Calculated properties

At the PBEsol level, a neutral H interstitial in La8As3PSe4 [R-3m] (32-atom cell, from the pure elements) shows a formation energy of -0.04 eV.